First-principles data

RPBE + harmonic transition-state theory on rescaled rev-vdW-DF2 geometries and vibrations predicts that N migration toward the interior of RuAl at its Al/Ru-terminated (110) facet (1.3 N/nm², most stable surface site → most stable subsurface site within the top 2.15 Å) (remark: not checked against measurements) has a log10 of the rate constant in s⁻¹ (200 °C) of -4.4, a log10 of the rate constant in s⁻¹ (300 °C) of -1.4 and a log10 of the rate constant in s⁻¹ (400 °C) of 0.7. RPBE + harmonic transition-state theory on rescaled rev-vdW-DF2 geometries and vibrations gives outward migration of H at the γ-TiAl(110) surface with Al termination (indices of the four-atom cell, 1.5 H atoms/nm², from its most stable site 2.15 to 5 Å deep to that up to 2.15 Å deep, no tunneling) (remark: not checked against measurements) a log10 of the rate constant in s⁻¹ (200 °C) of 6.6, a log10 of the rate constant in s⁻¹ (300 °C) of 7.7 and a log10 of the rate constant in s⁻¹ (400 °C) of 8.5. transition-state theory on r2SCAN+rVV10 predicts that the reaction Ga-O + CH3OH → Ga-OCH3 + H-O of one molecule with one Ga-O bond in InGaZnO₄ in non-crystalline form (d(Ga–O) = 1.86 Å, chosen as typical, attacked GaO_5 site, leaving O coordinated by 2 Ga, 1 In and 1 Zn (91°, 100°, 158° to the bond)) (remark: not checked against measurements; a learned potential made the glass; other bonds change too; may be several orders of magnitude too high; the search is unsure in glasses with a metal; the attacked bond doesn't fully break; no tunnelling or back reaction) has a log10 of the rate constant in s⁻¹ (once the molecule is beside the bond, 25 °C) of 0.8. r2SCAN+rVV10 + harmonic transition-state theory on rescaled rev-vdW-DF2 geometries and vibrations predicts that inward diffusion of N into Si-terminated hexagonal MoSi₂(101̄1) (5.6 at./nm² of adsorbed N (4 per simulation cell), surface-to-subsurface migration of the weakest-bound atom between its most stable sites, final depth up to 2.15 Å, others as surface spectators) (remark: not checked against measurements; the layer reconstructs the surface, and other reconstructions may be lower; metastable, as a structure with another adatom moved lies lower; a whole plane shifted sideways, so it may depend on the slab's size; a lower route may have been missed; the saddle leads to a state with another adatom moved) has a log10 of the rate constant in s⁻¹ (200 °C) of -1.4, a log10 of the rate constant in s⁻¹ (300 °C) of 1.1 and a log10 of the rate constant in s⁻¹ (400 °C) of 2.8.